{"compound": "fluorinated (-111) surface of monoclinic HfO2 with 18.3 F atoms per nm²", "system": "surface Hf atom (bonded to 3 O and 4 F, and to As of the adsorbate; 2.1 Å below the adsorbate-free surface's top heavy atom) beside intact adsorbed AsH3, coverage 0.76 per nm²", "method": "HSE06 ΔSCF on r²SCAN+rVV10 geometries", "remark": "its lab check passed, but had no case like this; the surface is metastable, as it has a lower form; its calibration, in a metal, may not carry over; a bond of the surface opens; less sure for a transition metal in a compound", "Hf 4f7/2 binding energy (referenced to the vacuum level of the adsorbate-free surface, calibrated to one measured line) [eV]": 24.80}